First-principles data

Q: What does DFT-PBEsol give for neutral antisite Zr on the Nb sublattice in N6NbTi4Zr (P3m1, trigonal) (supercell of 48 atoms) (remark: doubtful: the cells may differ in a second way, such as a distortion that only some of them made, so their differences needn't come from the stated change)?
A: The density of states within about 0.4 eV of the Fermi level is 0.396 states/eV per atom.

Task: estimate the DFT-PBEsol result for GdGe2Pt2(100) surface (P4/nmm, tetragonal) (d_slab = 6.4 Å).
Answer: work function 4.26 eV

Q: What does DFT-HSE06 give for Pb2SrTe3(10-10) surface (P-3m1, trigonal) (d_slab = 11.9 Å)?
A: The computed smallest direct gap is 1.287 eV.

Task: estimate the r2SCAN+rVV10 result for a Ga atom occupying a B lattice site in B3Ca4LiN6 (Im-3m, cubic) (site fraction 1/6).
Answer: computed widest gap near the Fermi level 2.243 eV and computed gap between filled and empty levels 2.243 eV

Q: What does AM05 give for neutral antisite Ca on the Ga sublattice (4-fold site) in Ca2Ga3Ir4Sn (P-4m2, tetragonal) (30-atom cell, μi = μi(pure element)) (remark: doubtful: it includes the strain energy of another functional's geometry)?
A: The formation energy is 0.64 eV.

Q: What does DFT (LDA) give for AuMgY2(110) surface (P4/mmm, tetragonal) (d_slab = 12.9 Å)?
A: The density of states within about 0.2 eV of the Fermi level is 1.038 states/eV per atom.

Task: estimate the DFT-r2SCAN result for a neutral Pd vacancy (13-fold site) in Zr3Pd2Zn (P4mm) (24-atom cell).
Answer: density of states within about 0.4 eV of the Fermi level 0.765 states/eV per atom

Q: What does B3LYP give for silver(III) oxide (Ag2O3) (Fdd2, orthorhombic)?
A: The computed widest gap near the Fermi level is 2.184 eV and the computed gap between filled and empty levels is 2.184 eV.

Task: estimate the DFT-r2SCAN result for orthorhombic europium(III) fluoride(010) surface (d_slab = 10.5 Å).
Answer: ionization potential 8.52 eV

Q: What does DFT-HSE06 give for a neutral vacancy on the Li sublattice (site 2 of 3) in At6LaLi3 (C2, monoclinic) (supercell of 30 atoms)?
A: The computed widest gap near the Fermi level is 3.478 eV, the computed gap between filled and empty levels is 0.000 eV, the net spin moment of the cell is 1 μB and the largest spin moment on one atom is 0.172 μB.

Task: estimate the MACE-MPA-0 (machine-learned potential) result for P2PdPt3Te6 (C2/m, monoclinic).
Answer: bulk modulus 39 GPa

Q: What does r2SCAN+D3(BJ) give for neutral Li at an interstitial site in O8Rb (P4/mmm, tetragonal) (supercell of 36 atoms)?
A: The density of states within about 0.4 eV of the Fermi level is 0.472 states/eV per atom.

Task: estimate the DFT-r2SCAN result for a Re atom occupying a Mo lattice site in AlMoNiTa (F-43m, cubic) (Re doping level: 25%).
Answer: lattice constant a 6.157 Å, mean distance from the doped site to its 8 nearest neighbours 2.658 Å and change in volume per atom -0.429 %

Task: estimate the r2SCAN+D3(BJ) result for a Ti atom occupying an In lattice site in β-indium monoselenide (site fraction 1/16).
Answer: substitution energy 0.32 eV

Task: estimate the DFT-PBEsol result for a (111) film of GaMg3 (around 12 angstroms thick, outermost gallium swapped out for indium).
Answer: work function 3.79 eV

Q: What does r2SCAN+SOC give for NbW (P4/nmm, tetragonal)?
A: The density of states within about 0.2 eV of the Fermi level is 0.618 states/eV per atom.

Q: What does DFT-PBEsol give for Fe2O9SnSr3 (P-3m1, trigonal)?
A: The transverse speed of sound in a polycrystal is 3.755 km/s and the elastic Debye temperature is 544.6 K.

Task: estimate the DFT-HSE06 result for In substituting for Zn in Ca3Ni7Zn2 (C2/m) (1 in 6).
Answer: substitution energy 0.26 eV

Task: estimate the r2SCAN+rVV10 result for Co substituting for Ni in Ca4Ni (R-3m) (1 in 7).
Answer: density of states within about 0.4 eV of the Fermi level 0.697 states/eV per atom

Q: What does DFT-PBEsol give for a (110) film of Fe3MnPdPt (roughly 8 angstroms thick, using the ordered phase's crystallographic axes, outermost manganese atoms replaced by nickel)?
A: The mean distance to the nearest neighbour is 2.508 Å, the height between the outermost atoms is 6.509 Å and the distance from a replaced site to the nearest atom of the rest of the film is 2.474 Å.

Q: What does DFT-HSE06 give for Sr substituting for Ba in LiBaAs (P-6m2) (1 in 8)?
A: The computed widest gap near the Fermi level is 1.242 eV and the computed gap between filled and empty levels is 1.242 eV.

Task: estimate the DFT-r2SCAN result for the (11-20) surface of Li2BaSrSb2 (P-3m1) (9.7 Å film).
Answer: electron affinity 2.09 eV

Task: estimate the DFT-r2SCAN result for a neutral Al vacancy (next to 2 N) in Ga6Al2N5As3 (P1) (32-atom cell, from the pure elements).
Answer: formation energy 2.62 eV

Task: estimate the optB88-vdW result for a neutral vacancy on the Ni sublattice in Ga2NiPtSr (P4/nmm, tetragonal) (supercell of 30 atoms).
Answer: density of states within about 0.4 eV of the Fermi level 0.511 states/eV per atom

Q: What does HISS give for Pb4SSe4Sn (C2/m, monoclinic)?
A: The computed band gap is 0.64 eV.

Q: What does PET-MAD-S 1.6 (machine-learned potential) give for a neutral vacancy on the Pd sublattice in Cu2La5Pd (Fmmm, orthorhombic) (32-atom cell, μi = μi(pure element)) (remark: doubtful: it relaxed to a cell whose proportions differ from the given one's by over 8%)?
A: The formation energy is 2.12 eV.

Task: estimate the DFT (LDA) result for Co2Ga5La(100) surface (Immm, orthorhombic) (d_slab = 7.9 Å).
Answer: work function 4.53 eV

Q: What does DFT-r2SCAN give for AuBa2Si (R3m, rhombohedral)?
A: The lattice constant a is 4.531 Å and the lattice constant c is 26.72 Å.

Task: estimate the DFT-r2SCAN result for InIr2O6(11-20) surface (P-31m, trigonal) (d_slab = 10.2 Å).
Answer: work function 5.78 eV

Task: estimate the vdW-DF3-opt2 result for a Te atom occupying an In lattice site in ZB indium arsenide (site fraction 1/16) (remark: doubtful).
Answer: substitution energy 2.28 eV

Q: What does mBEEF give for Cr2FeSe4(110) surface (C2/m, monoclinic) (d_slab = 17.0 Å)?
A: The magnetic moment is 1.14 μB/atom.

Task: estimate the DFT-r2SCAN result for a neutral vacancy on the As sublattice (site 2 of 3) in AlAs3In5Sb3 (P3m1, trigonal) (36-atom cell, μi = μi(pure element)).
Answer: formation energy 2.52 eV